Simulation summary

r2SCAN+rVV10 predicts that the (10-17) surface of TlGdTe2 in R-3m (ending in half a plane of Tl over Te, from the bulk band edges) has a VBM depth below vacuum of 3.99 eV.
DFT (r2SCAN) gives orthorhombic MnFe4Si3(1 0 0) surface in Amm2, #38 (terminated by a half layer of Fe over Fe3Si3) an electron work function of 4.01 eV.
hybrid DFT (HSE06) predicts that N on O's site in clinoenstatite (MgSiO3) in P21/c (site 4e at 0.39 0.22 0.51) has a 0–0 transition energy for electron capture starting from charge state 0 of 4.01 eV, a dFC (electron capture, initial charge state 0) of 1.38 eV, a mean phonon energy of the q → q − 1 electron-capture transition with q = 0 of 89 meV, a lower bound to the Huang-Rhys S factor for electron capture at a centre in charge state 0 of 15.5, a classical activation energy for non-radiative electron capture by a centre of charge 0 of 1.26 eV and a vertical emission energy for radiative electron capture by the 0 state of 2.63 eV.
hybrid DFT (HSE06) predicts that monoclinic Cu2CdGeTe2Se2(1 1 -1) surface in C2, #5 (terminated by Ge over CdTeSe, from the bulk band edges) has an EA of 4.57 eV.
r2SCAN+U gives monoclinic BaV3O8(0 0 1) surface in P21/m, #11 (terminated by O over O and V) a calculated band gap energy at the crystal face of 1.36 eV.
DD-RSH-CAM predicts that Cl on S's site in Ba2TiS4 in P21/m (site 2e at 0.63 0.25 0.95) (remark: further charges may be stable) has a transition level ε(+/0) measured from the VBM of 2.46 eV and a transition level ε(+/0) measured down from the CBM of 1.55 eV.
r2SCAN with HSE06 band edges gives interstitial H in SrCu2GeSe4 in Ama2 a transition level ε(+/−) measured from the VBM of 0.86 eV and a transition level ε(+/−) measured down from the CBM of 0.84 eV.
r2SCAN with HSE06 band edges predicts that interstitial Mo in cubic Sc2O3 in Ia-3 (remark: further charges may be stable) has a transition level ε(6+/5+) measured from the VBM of 0.94 eV, a transition level ε(6+/5+) measured down from the CBM of 4.75 eV, a transition level ε(5+/4+) measured from the VBM of 1.32 eV, a transition level ε(5+/4+) measured down from the CBM of 4.38 eV, a transition level ε(4+/3+) measured from the VBM of 1.64 eV and a transition level ε(4+/3+) measured down from the CBM of 4.06 eV.
DFT (r2SCAN) gives cubic Ba2YNbO6(1 1 0) surface in Fm-3m, #225 (terminated by 2 O over Ba2YNbO2) an outward displacement of the outermost O atoms relative to the slab centre of -0.17 Å.
r2SCAN with HSE06 band edges predicts that Cr on Mg's site in MgGeAs2 in I-42d (in the growth that favours it most) has a defect formation energy of the +2 charge state for EF at the valence band edge of 0.91 eV, a defect formation energy of the +1 charge state for EF at the valence band edge of 0.71 eV, a defect formation energy of the 0 charge state for EF at the valence band edge of 0.93 eV, a defect formation energy of the -1 charge state for EF at the valence band edge of 2.09 eV and a defect formation energy of the -2 charge state for EF at the valence band edge of 4.38 eV.
hybrid DFT (HSE06) gives P_{C}–P_{C} in 4H-SiC a complex binding energy ((P_{C}-P_{C})^{2+} formed from P_{C}^{+} + P_{C}^{+}, positive means attraction) of -0.47 eV.
hybrid DFT (HSE06) predicts that tetragonal Ba3GeO(0 0 1) surface in I4/mcm, #140 (terminated by a half layer of Ba2O over BaGe, from the bulk band edges) has an EA of 1.70 eV.
r2SCAN with HSE06 band edges gives Ta_{i} in orthorhombic AgTaS3 in Cmcm, #63 (Δμ at the growth limit of lowest defect ΔHf) (remark: further charges may be stable) a defect formation energy at mid-gap of 3.57 eV.
DFT (r2SCAN) predicts that the manganese–silicon anti-site defect pair in tetragonal YMnSi in P4/nmm, #129 (charge: 0) has a swap energy ΔE_swap for two nearby atoms of 2.83 eV.
hybrid DFT (HSE06) predicts that Hf migration by the interstitial mechanism in Y2O3 in Ia-3 (bixbyite, charge +2) has a barrier to long-range migration in three dimensions of 2.08 eV.
r2SCAN with HSE06 band edges predicts that Al_{Si} in tetragonal MgGa2SiN4 in I-42m, #121 (Δμ at the growth limit of lowest defect ΔHf) has a defect formation energy at mid-gap of 0.80 eV.